{"compound": "wurtzite GaN", "space_group": "P63mc", "system": "As on N's site next to a vacancy of N, charge 0, spin 1/2, about Cs symmetry, nucleus: Ga with 3 N at 1.94 to 1.99 Å, with the most spin, mean of 2 alike", "method": "PBEsol on HSE06 geometries", "remark": "the isotropic part lacks core polarization", "⁶⁹Ga isotropic hyperfine coupling [MHz]": 733, "anisotropic part (A∥ − a_iso)/2 of the ⁶⁹Ga hyperfine interaction [MHz]": 32.4}
{"compound": "monoclinic InGaZnO₄", "space_group": "#10", "system": "complex formed by a magnesium-for-zinc substitution and a missing zinc atom, Ga and Zn ordered in rows, charge -1, spin 1/2, about C1 symmetry, nucleus: Ga with 5 O at 1.87 to 2.15 Å, 1.89 Å from the atom with the most spin", "method": "DD-PBE0 on HSE06 geometries", "remark": "this charge is never the stable one; the isotropic part lacks core polarization", "⁶⁹Ga isotropic hyperfine coupling [MHz]": -95.6, "anisotropic part (A∥ − a_iso)/2 of the ⁶⁹Ga hyperfine interaction [MHz]": -1.05}
{"compound": "β-Ga₂O₃", "space_group": "#12", "system": "complex formed by a carbon-for-oxygen substitution and a missing oxygen atom, charge +1, spin 1/2, on the O site with 3 Ga at a mean 1.91 Å and the O site with 4 Ga at a mean 2.01 Å, about Cs symmetry, nucleus: Ga with 4 O at 1.88 to 2.17 Å and 1 C at 1.91 Å, 1.91 Å from the atom with the most spin, mean of 2 alike", "method": "PBEsol on HSE06 geometries", "remark": "this charge is never the stable one; the isotropic part lacks core polarization", "⁶⁹Ga isotropic hyperfine coupling [MHz]": -189, "anisotropic part (A∥ − a_iso)/2 of the ⁶⁹Ga hyperfine interaction [MHz]": 3.68}
{"compound": "zinc-blende GaAs", "space_group": "F-43m", "system": "vacancy of As next to interstitial H, charge +1, spin 1/2, about Cs symmetry, nucleus: Ga with 3 As at 2.46 to 2.48 Å and 1 H at 2.79 Å, with the most spin", "method": "DD-PBE0 on HSE06 geometries", "remark": "this charge is never the stable one; the isotropic part lacks core polarization", "⁶⁹Ga isotropic hyperfine coupling [MHz]": 1374, "anisotropic part (A∥ − a_iso)/2 of the ⁶⁹Ga hyperfine interaction [MHz]": 63.0}
{"compound": "zinc-blende GaP", "space_group": "F-43m", "system": "interstitial P, charge 0, spin 1/2, about Cs symmetry, nucleus: Ga with 4 P at 2.33 to 2.41 Å, 2.78 Å from the atom with the most spin, mean of 2 alike", "method": "r²SCAN on HSE06 geometries", "remark": "the isotropic part lacks core polarization; in a test radical the isotropic part was over 25% off the all-electron value", "⁶⁹Ga isotropic hyperfine coupling [MHz]": 18.7, "anisotropic part (A∥ − a_iso)/2 of the ⁶⁹Ga hyperfine interaction [MHz]": -3.14}